Computed values

DFT-r2SCAN predicts that Ba2Zn3GaGe4 (space group P-4m2) has a reflection dip wavelength λ$_{dip}$ of 730 nm and a reflectivity at the bottom of the spectral dip of 50 %.
DFT-r2SCAN gives Ti$_{3}$GaCN (space group P$\bar{3}$m1) an abs. cross section per particle volume (small sphere in water, 400–700 nm) of 15 μm²/μm³ and an abs. cross section per particle volume (small sphere in water, 700–1350 nm) of 4.9 μm²/μm³.
DFT-r2SCAN gives MgZrMoO6 (space group P42nm) an absolute value of the nuclear quadrupole coupling constant of zirconium of 21.3 MHz, a Zr NQR frequency ν$_{NQR}$ (highest line) of 6.25 MHz, a V$_{zz}$(Mo) of -3.59 ×10²¹ V/m², a Mo-site field-gradient asymmetry parameter of 0.31, an absolute value of the nuclear quadrupole coupling constant of molybdenum of 1.91 MHz and a Mo NQR frequency ν$_{NQR}$ (highest line) of 0.562 MHz.
DFT-r2SCAN gives CsErP$_{2}$O$_{7}$ (space group P2$_{1}$/c) a m$_{e}$* (DOS) of 0.50 m_0, an effective density of states for electrons at T = 300 K of 8.9e+18 cm^-3, a splitting between the lowest and second-lowest conduction bands of 0.97 eV, a hole effective mass of 13 m_0, a density of states effective mass of holes of 11 m_0 and an effective density of states for holes at T = 300 K of 8.9e+20 cm^-3.
r2SCAN+U gives Rb2LiPuBr5 (space group Cmc21) a mean Rb Bader volume of 29.4 Å3, a mean Li Bader volume of 4.0 Å3, a mean Pu Bader volume of 25.6 Å3 and a mean Br Bader volume of 44.7 Å3.
DFT-r2SCAN gives Pt$_{2}$Cu$_{2}$Zn$_{7}$ (space group Imm2) a reflectance (λ = 450 nm) of 52 %, a reflectance (λ = 550 nm) of 57 %, a reflectance (λ = 633 nm) of 66 % and a reflectance (λ = 650 nm) of 67 %.
r2SCAN+rVV10 predicts that RbNaPuS$_{3}$ (space group P2$_{1}$/m) has a computed minimum vertical gap between the valence and conduction bands of 0.71 eV and a computed E$_{g}$ (with SOC) of 0.51 eV.
DFT-r2SCAN predicts that Sc$_{3}$HfZr$_{2}$N$_{6}$ (space group C2/m) (remark: metallic, and in good metals electrons carry most of the heat) has a Pugh ratio (K/G) of 1.35, a compressional wave velocity of 8.30 km s⁻¹, a transverse acoustic velocity of 5.07 km s⁻¹, an average speed of sound of 5.60 km s⁻¹, a Debye temperature of 735 K and an amorphous limit of the lattice thermal conductivity of 2.0 W/m·K.
DFT-r2SCAN predicts that Mg$_{2}$Ag$_{6}$Zn$_{3}$ (space group C2/m) has a lightness in the CIE L*a*b* color space of 87, a CIELAB red-green coordinate a* of 5, a b* (CIELAB color) of 0.00 and a chroma C* of 5.
r2SCAN shifted to the HSE06 gap predicts that K3AgO2 (space group Pnnm) has a direct absorption onset at α = 1 μm⁻¹ of 3.60 eV, a computed absorption onset energy minus bandgap of 0.54 eV, a direct absorption onset at α = 10 μm⁻¹ of 4.16 eV, an α at 589 nm (direct transitions only) of 0.00 per μm and an ideal solar cell efficiency for a 0.5 μm thick absorber with direct absorption only of 0.9 %.
r2SCAN+rVV10 predicts that Sc$_{2}$SbTe (space group R3m) has an abs. cross section per particle volume (small sphere in water, 400–700 nm) of 13 μm²/μm³ and an abs. cross section per particle volume (small sphere in water, 700–1350 nm) of 6.4 μm²/μm³.
r2SCAN+rVV10 predicts that CsNaAgI$_{3}$ (space group P2$_{1}$/m) has a number of 5p electrons per cesium atom in filled states of 6.0, a mean energy of the filled cesium 5p states measured from the valence band edge of -7.43 eV, a number of 4d electrons per silver atom in filled states of 9.9, a mean energy of the filled silver 4d states measured from the valence band edge of -2.91 eV, a number of 5p electrons per iodine atom in filled states of 5.6 and a mean energy of the filled iodine 5p states measured from the valence band edge of -1.19 eV.
r2SCAN shifted to the HSE06 gap gives Na$_{2}$DyWO$_{4}$(PO$_{4}$) (space group Ibca) a n$_{a}$(589 nm) of 1.71, a n$_{b}$(589 nm) of 1.75 and a c-axis refractive index at 589 nm of 1.72.
r2SCAN shifted to the HSE06 gap predicts that Ac$_{3}$Tc$_{2}$O$_{10}$ (space group C2/m) has a computed absorption onset energy minus bandgap of 0.06 eV, a direct absorption onset at α = 10 μm⁻¹ of 1.18 eV, an α at 589 nm (direct transitions only) of 1.6 per μm and an ideal solar cell efficiency for a 0.5 μm thick absorber with direct absorption only of 27.7 %.
r2SCAN+rVV10 gives KNaTiS$_{3}$ (space group Cmcm) a m$_{h}$* (∥ c) of 0.50 m_0, a hole eff. mass (b direction) of 3.1 m_0 and a m*$_{h}$,a of 27 m_0.
DFT-r2SCAN predicts that TiTaSi$_{2}$As$_{2}$ (space group P4mm) has a compression modulus of 152 GPa.